First-principles data

## melt-quenched amorphous InGaZnO$_{4}$ (quench rate 270 K/ps), O atom (neighbours Ga at 1.78 Å (which has 4 O), Zn at 1.93 Å (5 O), In at 2.16 Å (5 O); 2.53 Å from the defect) at interstitial H (charge -1; as H on metal; nearest metals Zn at 1.7 Å, In at 1.8 Å, Ga at 3.0 Å, Zn at 3.0 Å and Ga at 3.5 Å)
DFT-r2SCAN results
remark: such values missed their lab check; a learned potential made the glass; usually not the lowest form at this charge
¹⁷O quadrupole coupling constant (C_Q): 5.45 MHz
electric field gradient asymmetry parameter: 0.58